Computed values

Within DFT (PBE), the (11-20) GaAlO3 surface [R-3] (9.9 Å film) is found to have an avg. NN distance rNN of 1.865 Å, a slab thickness d between the centres of the outermost atoms of 9.439 Å and a smallest interatomic separation of 1.768 Å.

Nb incorporated on the Re sublattice (Nb_Re) in WReO6 [P4/mmm] (1 in 4) was studied in DFT (PBEsol), where its average DOS within approximately ±0.4 eV of the Fermi level equals 0.121 states/eV per atom.

In the lab, ZrO2 (monoclinic, P21/c) shows a mean surface energy of 2.9 J/m² (surface enthalpy, hydrated surface, averaged over facets, calorimetry on nanoparticles). the (010) monoclinic zirconium(IV) oxide surface [P21/c] (7.9 Å film) was studied in vdW-DF-cx, where its surface energy per unit area equals 2.71 J m-2.

Within HSE06@PBE, the (11-20) ordered Mg0.5Zn0.5Se surface [P3m1] (8.2 Å film) is found to have a calculated E_gap of 3.38 eV.

ordered Mg0.75Zn0.25O [P-6m2] was studied in PBE0@PBE, where its calculated width of the largest electronic gap close to EF equals 4.769 eV and its calculated HOMO-LUMO energy gap ΔEHL equals 4.769 eV.

Within LDA (VWN), Au incorporated on the Ru sublattice (Au_Ru) in Ru2NiAl3 [Cmmm] (under +0.75% of biaxial strain in the (001) plane, 12.5% Au) is found to have an average DOS within approximately ±0.4 eV of the Fermi level of 0.257 states/eV per atom.

Within PBE+D3(BJ), the neutral Ga vacancy (V_Ga) in ordered CuIn0.5Ga0.5O2 [P-3m1] (32-atom cell) is found to have a total magnetic moment per cell of 3 μB and a largest atomic spin magnetic moment of 0.233 μB.

Within PET-OMat-S (machine-learned potential), the (11-20) ZrMoN2 surface [P-6m2] (7.4 Å film) is found to have a surface energy per unit area of 1.82 J m-2.